First-principles data

B3LYP-D4/C-PCM with no outer waters run on [VO(O2)2(OH)]²⁻ anion in water, roughly pentagonal pyramidal, singlet, ligand bound by 4 O; ligand, in any protonation state: peroxide finished: highest harmonic vibrational frequency = 3799 cm-1
DFT (r2SCAN) run on GaN, phosphorus replacing nitrogen (P(N)), M_tot = 1 μ_B at q = +1, M_tot = 0 μ_B at q = 0 (remark: one charge would lose its carrier to a band; depends on the cell's size; such values missed their lab check) finished: reorganization energy in charge state +1, from the optimized geometry of charge state 0 = 0.19 eV, dimensionless Huang–Rhys coupling constant S for the defect relaxing in charge state +1 from its charge 0 geometry = 3.1, effective phonon energy ħΩ in charge state +1, along the +1/0 configuration coordinate = 28 meV, reorganization energy in charge state 0, from the optimized geometry of charge state +1 = 0.22 eV, dimensionless Huang–Rhys coupling constant S for the defect relaxing in charge state 0 from its charge +1 geometry = 3.5, effective phonon energy ħΩ in charge state 0, along the +1/0 configuration coordinate = 38 meV
RPBE//rev-vdW-DF2 run on SiBr2I2* → SiBr2I* + I* on the Si-terminated C54-TiSi2(111) surface (remark: not checked against measurements) finished: ΔE_rxn (species adsorbed separately) = -1.00 eV
DFT (r2SCAN) run on AlN (wurtzite), Mg content 16.7% and Si content 16.7% of cation sites, (0001) film, εxx = εyy = 0%, single SQS cell (Al32Mg8Si8N48), single ferroelectric domain (remark: not checked against measurements) finished: piezoelectric tensor element e33 = 1.39 C/m², piezoelectric tensor element e31 = -0.56 C/m², piezoelectric tensor element e15 = -0.29 C/m², e31,eff of a substrate-clamped thin film = -0.97 C/m²
hybrid DFT (HSE06) run on interface-adjacent O vacancy for o-Hf0.5Zr0.5O2(100) on a-SiO2, depth 3.0 Å into o-Hf0.5Zr0.5O2 measured from interface 1, 2 Hf + 2 Zr coordination (remark: one site in one model; a nearby site is lower; a lower state of another sort isn't counted; this method missed its lab check) finished: U_eff = E(q+1) + E(q−1) − 2E(q) at q = +1 = 0.08 eV
r2SCAN+rVV10 run on Si(100)-(2×1), with one H on each dimer atom, GeCl4 adsorbed, 1.18 nm² cell (remark: not checked against measurements) finished: energy change on adsorption of the intact molecule (negative if bound) = -0.32 eV
HSE06 on r2SCAN geometries run on amorphous indium gallium zinc oxide with an atomic ratio of In:Ga:Zn = 1:1:2, Ga atom (neighbours O at 1.82, 1.82, 1.87 and 1.88 Å; nearest metal Zn at 3.04 Å; 3.81 Å from the defect) at an O vacancy (charge +1; the missing O was bonded to 1 In, 1 Ga and 2 Zn; nearest metals In at 1.6 Å, Zn at 2.3 Å, Zn at 2.5 Å, Ga at 2.7 Å and Zn at 3.5 Å) (remark: a learned potential made the glass; this form is never the stable one in HSE06) finished: s-orbital spin population in the atom's PAW sphere = -0.001 electrons, p component of the local spin magnetization in the PAW sphere = -0.002 electrons, l = 2 spin population in the atom's PAW augmentation sphere = 0.001 electrons
LC-ωPBE-D3(BJ)/SMD//B3LYP-D4 run on the aqueous cleavage of the Si-O bond of Si(OH)2F-OH by HF, 3 further explicit waters, etchant at 1 mol/L, an alternative to the lowest path found, associative path (remark: this method missed its lab check) finished: Gibbs free energy barrier at 25 °C (largest rise from the reactants or any preceding minimum) = 46.6 kJ mol⁻¹